Simulation summary

## orthorhombic Ga2Fe (space group Fddd, #70)
optB88-vdW results
remark: doubtful: it includes the strain energy of another functional's geometry
formation energy per atom: 0.02 eV/atom

## cubic Ga6Cs (space group Pm-3m, #221)
HSE06 results
remark: doubtful: it includes the strain energy of another functional's geometry
formation energy per atom: -0.02 eV/atom

## monoclinic Co4NiRu (space group C2/m, #12)
PBEsol results
formation energy per atom: 0.42 eV/atom

## cubic TiSc3O (space group Pm-3m, #221)
HSE06 results
remark: not the ground state
formation energy per atom: -1.20 eV/atom

## trigonal BiK3As6Se12 (space group P-3, #147)
PBEsol+D3(BJ) results
remark: doubtful: it includes the strain energy of another functional's geometry
formation energy per atom: -0.33 eV/atom

## trirutile-type manganese(II) antimonate
TM results
remark: not the ground state; doubtful: it includes the strain energy of another functional's geometry
formation energy per atom: -1.63 eV/atom

## tetragonal Al5Co2Ta (space group I4/mmm, #139)
TPSS results
remark: doubtful: it includes the strain energy of another functional's geometry
formation energy per atom: -0.45 eV/atom

## hexagonal Bi3Se3O (space group P63/m, #176)
SevenNet-0 (machine-learned potential) results
formation energy per atom: -0.49 eV/atom

## monoclinic Ru2WTiSi4 (space group P2/m, #10)
r2SCAN results
formation energy per atom: -0.42 eV/atom

## tetragonal Co7GeSi6 (space group P4/mmm, #123)
BEEF-vdW results
remark: doubtful: it includes the strain energy of another functional's geometry
formation energy per atom: -0.32 eV/atom

## hexagonal TaHf5 (space group P-62m, #189)
LDA results
remark: doubtful: it includes the strain energy of another functional's geometry
formation energy per atom: 0.12 eV/atom

## monoclinic lead nickel tungstate (space group C2/m, #12)
PBEsol results
formation energy per atom: -1.53 eV/atom

## monoclinic C26H12Cl4GaS14 (space group P21/m, #11)
r2SCAN+D3(BJ) results
formation energy per atom: -0.06 eV/atom

## trigonal GaAlN2 (space group P3m1, #156), ordered, space group P3m1, 38% unlike pairs
WC results
remark: doubtful: it includes the strain energy of another functional's geometry
formation energy per atom: -0.98 eV/atom

## Ba2Pd4As3Sb (space group P-4m2)
r2SCAN results
formation energy per atom: -0.82 eV/atom

## orthorhombic CoNiRhRu (space group Cmm2, #35)
PBEsol results
formation energy per atom: 0.33 eV/atom

## Ba2NiSi3 (space group P-62m)
MS-PBEl results
remark: doubtful: it includes the strain energy of another functional's geometry
formation energy per atom: -0.43 eV/atom

## Ag2CuInS4 (space group I-42m)
HSE06 results
remark: doubtful: it includes the strain energy of another functional's geometry
formation energy per atom: -0.19 eV/atom

## orthorhombic Ga4B3P7 (space group Imm2, #44)
r2SCAN results
formation energy per atom: -0.33 eV/atom

## tetragonal AlGaIn2As4 (space group I-42m, #121)
PBEsol results
formation energy per atom: -0.27 eV/atom

## InGaSe2 (space group P42/m)
HSE06 results
formation energy per atom: -0.48 eV/atom

## rhombohedral Co3Ge2Se2 (space group R-3m, #166)
rSCAN results
remark: doubtful: it includes the strain energy of another functional's geometry
formation energy per atom: 0.02 eV/atom

## hexagonal Ga2Mo2C (space group P63/mmc, #194)
SevenNet-l3i5 (machine-learned potential) results
formation energy per atom: -0.15 eV/atom

## rhombohedral RhCdH6 (space group R-3, #148)
r2SCAN results
formation energy per atom: 0.28 eV/atom

## trigonal Sc2GeTe (space group P-3m1, #164)
HSE06 results
remark: doubtful: it includes the strain energy of another functional's geometry
formation energy per atom: -1.03 eV/atom

## monoclinic Zn2Pb3Te5 (space group Cm, #8)
PET-OMat-S (machine-learned potential) results
remark: doubtful: it relaxed to a cell whose proportions differ from the given one's by over 8%
formation energy per atom: -0.35 eV/atom

## monoclinic AlInPAs (space group Cm, #8)
PBEsol results
formation energy per atom: -0.33 eV/atom

## orthorhombic AlGaTe3 (space group Cmc21, #36)
LDA results
remark: doubtful: it includes the strain energy of another functional's geometry
formation energy per atom: -0.32 eV/atom

## rhombohedral ZnAsP (space group R3m, #160)
PET-OMAD-S (machine-learned potential) results
formation energy per atom: 0.14 eV/atom

## triclinic Li2BaSiS3Se (space group P1, #1)
r2SCAN results
formation energy per atom: -1.57 eV/atom

## tetragonal Rh5PtCe2B2 (space group I4/mmm, #139)
MACE-MPA-0 (machine-learned potential) results
formation energy per atom: -0.77 eV/atom

## cubic AlPtCoTi (space group F-43m, #216)
r2SCAN results
formation energy per atom: -0.90 eV/atom